According to r²SCAN, Ba6IrAu2 [Pnnm, #58] has a quadrupole coupling size (Au) of 73.9 MHz and a highest NQR line (Au) of 36.9 MHz.